1. AsFeTe (P2₁/c), (001) face, 11.2-Å-thick slab: N12-SX theoretical E_gap 0.00 eV
2. HgP₂ (mercury phosphide) (P4₃2₁2), (001) face, 19.6-Å-thick slab: TM theoretical E_gap 1.32 eV